the HgAg2GeSe4 (103) surface in I-42m was studied in DFT (r2SCAN), where its surface energy σ equals 0.30 J/m^2.
Within DFT (r2SCAN), the ordered NiGe0.125Si0.875 (001) surface in P-1 (spin polarisation off) is found to have a surface energy σ of 1.85 J/m^2.
the Ta2Te (001) surface in P4/nmm was studied in r2SCAN+rVV10, where its surface energy σ equals 0.26 J/m^2.
Within DFT (r2SCAN), the Zn9Pt2Nd (210) surface in I41/amd is found to have a surface energy σ of 1.19 J/m^2.
Within DFT-PBEsol, the thorium digermanide (041) surface in Cmmm is found to have a surface energy σ of 1.22 J/m^2.
Within DFT (r2SCAN), the Ti4N3 (201) surface in Cmmm is found to have a surface energy σ of 1.69 J/m^2.
the L12-ordered Au3Ag (110) surface was studied in DFT (r2SCAN), where its surface energy σ equals 1.04 J/m^2.
The (331) surface of W31Cd in Fm-3m was studied in DFT (r2SCAN), where its surface energy σ equals 3.58 J/m^2.